Simulation summary

1. surface reaction IrCl(ads) + H(ads) → Ir(ads) + HCl(ads) on Si-terminated IrSi(011) (b < a < c setting): optB88-vdW//rev-vdW-DF2 (remark: this method puts whole depositions too far uphill) ΔrE for separately adsorbed species 1.35 eV
2. the aqueous cleavage of the Ti-N bond of Ti(NH2)3-NHTi(NH2)3 (a cluster model of a nitrogen-rich nitride of Ti) by acid hydrolysis with H3O⁺, 3 further explicit waters, etchant at 1 mol/L, hydrolysis: B3LYP-D4/C-PCM (remark: this method missed its lab check; the metal has fewer neighbors than in many solids, so may react far more easily than its film; the metal may hold too few waters; ωB97M-V's barriers on metals are below measured ones; forms with a further bridge, which can be much lower, were left out) increase in Gibbs energy at 25 °C across the pair of points setting the barrier in ωB97M-V 32.1 kJ/mol
3. Al(CH3)3 adsorbed on Al-terminated θ-CuAl2(001) precovered with 2.2 acac per nm², 1.83 nm² cell, acac: acetylacetonate: rev-vdW-DF2 (remark: this method missed its lab check on clean surfaces; the layer has a lower arrangement that the search missed; the clean surface's cell may differ in width; it binds differently on the clean surface) adsorption energy penalty vs. the clean surface (positive = weaker binding) 0.53 eV
4. melt-quenched amorphous InGaZnO₄ (quench rate 270 K/ps), O atom (bonded to 1 In, 1 Ga and 2 Zn; 3.98 Å from the defect) at interstitial H (charge -1; as a hydroxyl; nearest metals Ga at 2.6 Å, Zn at 2.6 Å, Ga at 2.7 Å, Zn at 2.7 Å and In at 3.0 Å): HSE06 on r2SCAN geometries (remark: such values missed their lab check; a learned potential made the glass; it may ionize in a larger cell; metals trap two of the electrons, and in HSE06 such forms are almost never as stable as charge +1; includes a lasting rearrangement of the glass) oxygen-17 quadrupolar coupling C_Q -3.16 MHz